Simulation summary

| formula | system | functional | remark | ¹⁷O quadrupole coupling constant (C_Q) [MHz] |
|---|---|---|---|---|
| InGaZnO$_{4}$ in the amorphous phase | O atom (bonded to 2 In, 1 Ga and 1 Zn at 1.86 to 2.20 Å), undefected host, quenched structure no. 7 | LAK on r²SCAN geometries | such values missed their lab check; a learned potential made the glass | -2.79 |